Calculated properties

r2SCAN+rVV10 gives C15H13NO (Cc) a shear modulus G of 5.9 GPa, a modulus of elasticity of 15.3 GPa, a transverse contraction ratio of 0.30, a mass density of 1.38 g/cc, a bulk modulus B of 11.9 GPa and a universal anisotropy factor A_U of 3.3.
r2SCAN meta-GGA gives Sc5Ni2 (C2/c) a V_zz(Ni) of 6.89 ×10²¹ V/m², an asymmetry parameter of the electric field gradient at Ni of 0.79, a magnitude of the Ni quadrupole coupling constant of 27.0 MHz and a frequency of the uppermost Ni NQR line of 14.8 MHz.
r2SCAN meta-GGA predicts that BaCaAu4In2 (R-3m) has a wavelength of the reflectance dip of 420 nm and a R at the reflectance dip of 35 %.
r2SCAN meta-GGA predicts that KGaH3BP2O10 (C2/c) has a rate of change of the band gap with pressure of 95.0 meV/GPa, a calculated derivative of the band gap with respect to ln V of -6.17 eV, a calculated derivative of the smallest direct gap with respect to ln V of -6.17 eV and a bulk modulus B of 65.0 GPa.
r2SCAN meta-GGA gives Sc5WRu6 (Cmmm) an E_form of -0.56 eV/atom.
r2SCAN meta-GGA predicts that Yb3AuIn3Ge2 (P-62m) has a color coordinate L* of 81, an a* (CIELAB colour) of -1, a b* coordinate in CIELAB colour space of 2 and a CIELAB chroma C* of 2.
r2SCAN meta-GGA gives Ca2Pt2Si (C2/c) a shortest Pt–Si distance of 2.44 Å and a shortest Ca–Pt distance of 3.02 Å.
r2SCAN+U gives cobalt blue (CoAl2O4) an average QTAIM atomic volume of Co of 10.7 Å³, an average QTAIM atomic volume of Al of 3.2 Å³ and an average QTAIM atomic volume of O of 12.4 Å³.
HSE06 hybrid DFT gives Ba4SiBr4 (C2/m) a calculated VBM–CBM gap of 1.01 eV.
r2SCAN meta-GGA predicts that Na2LiCeF8 (P2/m) has a spacing between the uppermost valence band and the next one of like spin of 0.00 eV.
r2SCAN+rVV10 predicts that Cu3ZrTe4 (P-43m) has an average QTAIM atomic volume of Cu of 16.7 Å³, an average QTAIM atomic volume of Zr of 15.0 Å³ and an average QTAIM atomic volume of Te of 35.9 Å³.
r2SCAN meta-GGA gives Y6GaSi2 (Immm) a plasma energy ħω_p of 1.13 eV, an rms Fermi velocity ⟨v_F²⟩^(1/2) of 1.47 ×10⁵ m/s, an interconnect figure of merit ρλ of 63.8 ×10⁻¹⁶ Ω m², a minimum unscreened plasma frequency of 0.98 eV, a largest principal plasma frequency of 1.33 eV and a resistivity–mean free path product along the best axis of 52.7 ×10⁻¹⁶ Ω m².
r2SCAN+U gives NaMgMoF6 (P-31c) an E_form of -3.19 eV/atom.
r2SCAN meta-GGA gives ScHfTa2C4 (P2/m) a shortest Ta–C distance of 2.23 Å, a shortest Hf–C distance of 2.30 Å and a shortest Sc–C distance of 2.31 Å.
r2SCAN meta-GGA gives LaGaGe2 (P-3m1) a reflectance at 450 nm of 52 %, a reflectance at 550 nm of 46 %, a reflectance at 633 nm of 52 % and a reflectance at 650 nm of 53 %.
HSE06 hybrid DFT gives Co2NpBr8 (C2/m) a calculated VBM–CBM gap of 1.90 eV.
r2SCAN meta-GGA gives RhNbO4 (I41md) a hole effective mass m_h* in the (001) plane of 1.6 m_0 and a hole mass parallel to the c-axis of 1.4 m_0.
r2SCAN+rVV10 predicts that TiSnSe4 (P2/m) has an E_form of -0.80 eV/atom.
r2SCAN+U gives Y2Be2FeSi2O10 (P21/c) an average QTAIM atomic volume of Y of 12.4 Å³, an average QTAIM atomic volume of Be of 1.3 Å³, an average QTAIM atomic volume of Fe of 10.0 Å³, an average QTAIM atomic volume of Si of 2.7 Å³ and an average QTAIM atomic volume of O of 13.4 Å³.
r2SCAN meta-GGA predicts that Ta5AlSi2 (I4/mcm) has an imaginary dielectric function ε_2 (interband only) at 3 eV of 15 and an imaginary dielectric function ε_2 (interband only) at 5 eV of 12.
r2SCAN+rVV10 gives Na(NH3)2Br (C2/c) a hole effective mass along a direction 10° from [10−1] of 2.2 m_0, a hole effective mass along a direction 23° from [101] of 8.2 m_0 and an effective hole mass parallel to b of 9.7 m_0.
r2SCAN meta-GGA predicts that LaIrSn3 (Pmn21) has an average Bader charge of La of 1.50 e, an average Bader charge of Ir of -1.44 e and an average Bader charge of Sn of -0.02 e.
r2SCAN meta-GGA gives C13H18N4O2S (P-1) a band gap E_g neglecting spin-orbit coupling (r2SCAN) of 3.54 eV.
r2SCAN meta-GGA gives V4AuGaN2 (P-6m2) a net magnetic moment μ of 0.03 μB per atom.